Computed values

Fe2MnAl (space group P4/mmm) was studied in r2SCAN meta-GGA, where its ρλ product along the least favorable axis equals 15.2 ×10⁻¹⁶ Ω m² and its degree of transport spin polarisation equals 24 %.